Simulation summary

4H-SiC, P–Be defect pair (PSi–BeSi), 4H polytype, charge 0, spin 1/2, on the hexagonal site of Si and the quasi-cubic site of Si, about C1 symmetry, nucleus: C with 3 Si at 1.86 Å, with the most spin | DD-PBE0 on HSE06 geometries | carbon-13 contact hyperfine coupling 61.1 MHz | axial component b of the carbon-13 hyperfine tensor (A∥ = a + 2b) 49.0 MHz | integrated spin magnetization in the atom's Voronoi volume 0.530 electrons
diamond cubic Si, Cr–In defect pair (Cr_i–In_Si), charge 0, spin 5/2, about C3v symmetry, nucleus: In with 4 Si at 2.45 to 2.60 Å and 1 Cr at 2.64 Å, part of the defect, 2.64 Å from the atom with the most spin | PBEsol on HSE06 geometries | integrated spin magnetization in the atom's Voronoi volume 0.075 electrons
SiO2 on 4H-SiC(11-20), C atom (bonded to 4 Si at 1.83 to 1.90 Å; 3.1 Å from the defect's centre; 2.2 Å into the 4H-SiC from the interface) at Si on C's site (charge 0; 3.7 Å into the 4H-SiC from the interface) in a stack | HSE06 (remark: one small model of the interface) | IAO-derived net atomic charge q(C) in the ground state -1.07 e
amorphous In-Ga-Zn oxide (In:Ga:Zn = 2:3:1), O atom (bonded to 2 In, 1 Ga and 1 Zn at 1.89 to 2.33 Å), defect-free, quenched sample 3 | HSE06 on r2SCAN geometries (remark: such values missed their lab check; a learned potential made the glass) | ¹⁷O quadrupole coupling constant (C_Q) 3.14 MHz
wurtzite AlN, Si–S defect pair (SiAl–SN), 0 charge state, slightly distorted from Cs to C1 symmetry | r²SCAN | interatomic distance d_Si–N from the defect Si, averaged over 3 adjacent N atoms 1.817 Å | total spin magnetic moment 0 μ_B
rhombohedral LaAlO3 (space group R-3c), vacancy–N defect pair (VLa–NO), lowest-energy configuration for each charge state | r²SCAN (remark: its two charges lie on unlike sites or axes; not checked against measurements) | double donor level (2+/1+) above E_v 0.58 eV
free-standing (111) slab of polar orthorhombic (Pca21) ZrO2 with 6 cation layers, polar axis c, with 1 × (OH⁻ added on the positive face and H⁺ added on the negative face), doped with 1 Al for Zr and 1 interstitial H per 46 Å² cell, dopants in the outermost cation layer at the polarization's positive face | r2SCAN+rVV10 (remark: not checked against measurements) | solution energy (corundum and H2O consumed, monoclinic ZrO2 formed) -0.258 eV per Al
β-Ga2O3, Mg–Fe defect pair (MgGa–FeGa), charge 0, spin 2, on the Ga site with 6 O at a mean 2.00 Å and the Ga site with 6 O at a mean 2.00 Å, about C1 symmetry, nucleus: O with 2 Ga at 1.87 to 1.99 Å and 1 Fe at 1.89 Å, 1.89 Å from the atom with the most spin | HSE06 | principal component of A(¹⁷O) with the smallest absolute value -3.92 MHz | ¹⁷O A-tensor eigenvalue of intermediate magnitude -8.47 MHz | ¹⁷O A-tensor eigenvalue of largest magnitude -13.5 MHz | A_iso^core(¹⁷O) 1.19 MHz
pristine Ru(0001), band of the rock of CH3 bonded to N (the highest in wavenumber of 3 such; one mode per cell) at the reacting site before the step NMe2* → MeN=CH2* + H* (earlier: NMe2 is adsorbed alone), in-plane cell area of 1.0 nm² | rev-vdW-DF2 (remark: not checked against measurements) | out-of-plane IR intensity per cell 3.5 km/mol
Ga–N scission by 2 HF(aq) in the Ga(OH)2(H2O)-NHGa(OH)2(H2O) cluster representing GaN, via initial addition of the incoming ligand to the metal, 1 M etchant as a preformed complex, 3 added explicit waters | ωB97M-V/C-PCM//B3LYP-D4 (remark: this method missed its lab check; includes the metal's uptake of water; the metal may hold too few waters; forms with a further bridge, which can be much lower, were left out) | G(first intermediate) − G(separated reactants) at 25 °C (intermediate with the bond intact and a new non-water group on the metal) -43.7 kJ/mol | Gibbs free energy of TS2 (Ga–F bond formation) relative to the separated reactants at 25 °C -20.2 kJ/mol
α-quartz SiO2(0001) with 9.7 geminal silanols per nm², after 9.7 exchanges per nm² of OH for Cl, one impact of a neutral 50 eV Ar atom, incident along the normal, aimed at a point 0.1 Å from the highest Si atom, on a line that passes 1.31 Å from Cl 1.5 Å above the top and 0.10 Å from Si at the top, slab at 0 K, depths below the host's highest atom, negative above it | r2SCAN molecular dynamics (remark: one trajectory, not a mean) | instantaneous penetration depth of the projectile at 28.1 fs -1.34 Å | instantaneous penetration depth of the projectile at 30.6 fs -1.19 Å | instantaneous penetration depth of the projectile at 51.4 fs -1.02 Å | instantaneous penetration depth of the projectile at 96.8 fs -2.08 Å | instantaneous penetration depth of the projectile at 119.3 fs -2.65 Å | instantaneous penetration depth of the projectile at 166.5 fs -3.84 Å
the reaction WCl5* → WCl4* + Cl* on Si-terminated tetragonal WSi2(112) precovered with 6.4 Cl per nm², 1.24 nm² cell | r2SCAN+rVV10//rev-vdW-DF2 (remark: the same calculation in rev-vdW-DF2 missed its lab check on clean surfaces' barriers; the layer has a lower arrangement that the search missed; the saddle has no imaginary mode on a rigid slab; the surface itself rearranges; the layer rearranges into a lower form than its reference; may include a further rebuilding of the surface; it binds differently on the clean surface) | difference in gas-referenced transition-state energy between the covered and clean surfaces (covered − clean) 3.68 eV
Ta (space group Im-3m), N interstitial (N_i), ground-state site, N–Ta coordination number 6, nitrogen uptake from NH3 with H2 evolution | PBEsol on rescaled r2SCAN geometries (remark: the same calculation in r2SCAN missed its lab check on heats of solution) | heat of solution without zero-point correction -1.54 eV | dissolution energy with r2SCAN zero-point correction -1.94 eV
interstitial O atom close to the interface of a-Al2O3 with bixbyite-type In2O3(001), 2.7 Å from interface 2 inside amorphous Al2O3, coordinated by 1 Al + 1 In + 1 O in the +2 charge state and by 2 Al + 2 In in the -2 state | HSE06 (remark: one site in one model; not converged with the cell's size; its depth differs with its charge; this method missed its lab check; includes rebonding) | mass-weighted atomic displacement on charge capture or emission, ΔQ (+2/0) 16.7 amu^½ Å
reaction of adsorbed cyclo[C(CHCHO)CHCHCHCH] with adsorbed O to adsorbed cyclo[C(CHCO)CHCHCHCH] and OH on Rh(100) | harmonic transition-state theory on r2SCAN+rVV10//rev-vdW-DF2 (remark: the same calculation in rev-vdW-DF2 missed its lab check on barriers) | log10 of the forward rate constant in s⁻¹ at 200 °C, per site at unit coverages 0.9 | log10 of the forward rate constant in s⁻¹ at 300 °C, per site at unit coverages 2.9 | log10 of the forward rate constant in s⁻¹ at 400 °C, per site at unit coverages 4.3 | log₁₀(k_−1/s⁻¹), reverse step, per site with θ = 1 for each reacting adsorbate, T = 300 °C 2.1
gas-phase ligand exchange ScCp2Cl + Si2H6 → ScHCp2 + SiH3SiH2Cl | collision-limit rate theory on ωB97M-V//ωB97X-D3(BJ) (remark: not checked against measurements; no saddle was found, and the real rate may be far lower) | base-10 logarithm of an upper limit to the limiting high-pressure rate constant k_∞ in cm³ molecule⁻¹ s⁻¹ at 100 °C -26.7 | base-10 logarithm of an upper limit to the limiting high-pressure rate constant k_∞ in cm³ molecule⁻¹ s⁻¹ at 200 °C -22.9 | base-10 logarithm of an upper limit to the limiting high-pressure rate constant k_∞ in cm³ molecule⁻¹ s⁻¹ at 300 °C -20.4 | base-10 logarithm of an upper limit to the limiting high-pressure rate constant k_∞ in cm³ molecule⁻¹ s⁻¹ at 400 °C -18.6
wurtzite ZnO (space group P63mc), vanadium substitutional on Zn, defect conc. 1E20/cm3, q = +1, 2 unpaired e⁻, excl. free-carrier scattering | HSE06 (partly with r2SCAN force constants) + T-matrix and Boltzmann transport (remark: the same calculation in r2SCAN missed its lab check on dopants that give free carriers; the defect's scattering is probably a little low; leaves out scattering by the defect's spin or reorientation) | lattice thermal conductivity perpendicular to the c axis at room temperature 49.5 W/m·K | κ_L ∥ c at room temperature 49.8 W/m·K
In-Ga-Zn oxide (amorphous, 1:3:2 metal atomic ratio), Ga atom (bonded to 4 O; 2.64 Å from the defect) at interstitial H (charge -1; as a hydroxyl; nearest metals Zn at 2.4 Å, Zn at 2.4 Å, Zn at 2.4 Å, Ga at 2.6 Å and In at 2.7 Å) | r²SCAN (remark: such values missed their lab check; a learned potential made the glass; metals trap two of the electrons, and in HSE06 such forms are almost never as stable as charge +1; includes a lasting rearrangement of the glass) | gallium-71 quadrupolar coupling C_Q 12.0 MHz | quadrupole asymmetry parameter η 0.61
β-Si3N4(0001) slab capped with 6.0 NH2/nm² and 6.0 NH/nm², etch step (*N)SiF3 + H2S(g) → *NH + SiF3(SH)(g) (H2S breaking the last Si-N back bond; once the site has reacted with 2 HF; the site also has a dative bond), simulation cell of 1.50 nm² | r2SCAN+rVV10 (remark: this method missed its lab check on barriers; other bonds change too; the reference surface relaxed to a lower form) | reaction barrier measured from the adsorbed initial state 1.21 eV | transition state energy E_TS referenced to the free reactants 0.83 eV | ΔE‡_rev (adsorbed products → TS) 1.28 eV | overall E_a (max. rise from any state to a later one, incl. desorption) 1.21 eV
zinc on the hafnium site near the interface of a-HfO2 on a-InGa3Zn2O8, 0.9 Å from interface 2 in a-HfO2, coordinated by 6 O | r²SCAN (remark: one site in one model; includes a wider rearrangement of the stack; involves a charge at which the stack's own anions bond to each other; not converged with the cell's size; the same calculation in HSE06 missed its lab check) | effective correlation energy U_eff at charge state +1 -0.72 eV | effective correlation energy U_eff at charge state 0 1.41 eV
O interstitial near the amorphous HfO2/amorphous Al2O3 interface, a-HfO2 side, 4.4 Å from interface 2, nearest neighbors 1 Hf and 2 O (q = +2), 3 Hf (q = -2) | HISS (remark: one site in one model; not converged with the cell's size; the same calculation in HSE06 missed its lab check) | Fermi level above the amorphous HfO2 VBM at which charge states 0 and -2 have equal formation energy 1.75 eV
gas-phase protolysis Pt(CH3)CpI2 + HI → PtCpI3 + CH4 | PW6B95-D3(BJ)//ωB97X-D3(BJ) (remark: the same calculation in ωB97M-V missed its lab check on transition metals' reaction enthalpies) | heat of reaction ΔH at 298 K -89.9 kJ/mol
amorphous InGaO_x (In/Ga = 2/1), O atom (bonded to 3 Ga; 2.78 Å from the defect) at an O vacancy holding one H (charge +1; as H on metal; the missing O was bonded to 2 In and 2 Ga; nearest metals Ga at 1.8 Å, Ga at 2.6 Å, In at 2.7 Å, Ga at 3.5 Å and Ga at 3.5 Å) | r²SCAN (remark: not checked against measurements; a learned potential made the glass; includes a lasting rearrangement of the glass; without the cell's charged background, about 0.2 eV higher per unit of positive charge; with the core hole its sign may differ) | initial-state contribution to the O 1s binding energy shift from the average over O atoms in the defect-free film 0.72 eV | O 1s binding energy shift without final-state effects, relative to the same atom in the absence of the defect -0.17 eV
hexagonal La2O3(0001) hydroxylated to 10.0 OH groups/nm², C atom (in C6H17N2OZr; bonded to 2 H, N and C; one of 2 alike) of the adsorbed product of the step O-Zr(NEtMe)3* + H2O → O-Zr(NEtMe)2(OH)* + HNEtMe (earlier: Zr(NEtMe)4 binds at O-H and loses NEtMe as HNEtMe), 0.83 nm⁻² coverage | PBEsol ΔSCF on r2SCAN+rVV10 geometries (remark: its lab check passed, but had no case like this; one of several forms of this termination; the surface is metastable, as it has a lower form; the product may have lower forms; a little less sure, as it converged slowly) | E_B(C 1s) (adsorbate-free surface E_vac = 0, calibrated to one experimental line) 289.44 eV
gaseous Ca(C13H25N2)2 (C13H25N2 has SMILES CC(=CC(C)=NC(C)(C)C)[N-]C(C)(C)C), from the crystal with space group P21/c, 4 formula units per primitive cell, hypothetical packing copied from the Sr analogue | rev-vdW-DF2 | molecular dipole moment 0.23 D | mean bond length ⟨d(Ca–N)⟩ 2.341 Å | mean bond length ⟨d(Ca–C)⟩ 2.848 Å
In-Ga-Zn oxide (amorphous, 1:4:1 metal atomic ratio), O atom (bonded to 3 Ga; 1.79 Å from the defect) at an O vacancy (charge 0; the missing O was bonded to 3 Ga; nearest metals Ga at 1.4 Å, Ga at 1.7 Å, Ga at 2.0 Å, Ga at 3.3 Å and Ga at 3.7 Å) | LAK on r2SCAN geometries (remark: such values missed their lab check; a learned potential made the glass; includes a lasting rearrangement of the glass) | ¹⁷O quadrupole coupling constant (C_Q) 5.71 MHz
the reaction HCOOH* → CHOH* + O* on Ir(211) precovered with 9.1 CO per nm², 1.09 nm² cell | RPBE//rev-vdW-DF2 (remark: not checked against measurements) | ΔE_r (each adsorbed species calculated separately) 1.51 eV
SiMe3(NMe2) adsorbed on fluorinated monoclinic ZrO2(001), with 7.5 bridging F per nm², associative (non-dissociative) adsorption at 0.93 nm⁻² | r2SCAN+rVV10 (remark: not checked against measurements) | E_ads (negative for stable adsorption) -1.25 eV
zinc blende InP (space group F-43m), vacancy–Si defect pair (VP–SiIn), charge +1, spin 1/2, about Cs symmetry, nucleus: P with 4 In at 2.55 to 2.57 Å, 6.27 Å from the atom with the most spin | HSE06 (remark: the isotropic part lacks core polarization) | ³¹P HFC A_xx (principal value of smallest magnitude) 22.8 MHz | median-magnitude eigenvalue of A(³¹P) 23.3 MHz | largest-magnitude eigenvalue of A(³¹P) 41.7 MHz
reaction AlH3(N(CH3)3)* → AlH2(N(CH3)3)* + H* on Mo(110) precovered with 2.3 (Cp) per nm², in-plane cell area 1.75 nm² | rev-vdW-DF2 (remark: this method missed its lab check on clean surfaces' barriers; it may split as it lands) | activation barrier relative to the adsorbed reactant 0.12 eV
aqueous conversion of [Y(SO4)(OH)(H2O)6] (dodecahedral, singlet, ligand bound by 1 sulfuryl O) to [Y(SO4)(OH)(H2O)5] (pentagonal bipyramidal, singlet, ligand bound by 1 sulfuryl O), balanced by liquid water; ligand, in any protonation state: sulfate | ωB97M-V/SMD//B3LYP-D4 with no outer waters (remark: not checked against measurements) | standard Gibbs energy change at 25 °C 13.0 kJ/mol
amorphous GaZnO_x (Ga/Zn = 1/2), H atom (of a hydroxyl; nearest O at 0.969 and 2.42 Å; its O has Zn at 2.01 Å (which has 4 O), Zn at 2.04 Å (4 O), Zn at 2.05 Å (4 O)) at interstitial H (charge +1; as a hydroxyl; nearest metals Zn at 2.4 Å, Zn at 2.5 Å, Zn at 2.6 Å, Zn at 3.2 Å and Zn at 3.2 Å) | r²SCAN (remark: such values missed their lab check, which had only other elements; a learned potential made the glass) | C_Q(²H) 0.293 MHz | quadrupole asymmetry parameter η 0.04